Computed values

Q: What does r²SCAN on r²SCAN+rVV10 geometries give for a freestanding ZrO$_2$ membrane with (111) faces and 5 cation layers, derived from the cubic Fm-3m polymorph (each face with 2 O exchanged for NH per 45 Å²) (remark: not checked against measurements)?
A: The total energy of the corresponding bulk phase relative to the bulk m-phase (P21/c) is 167.6 meV per cation.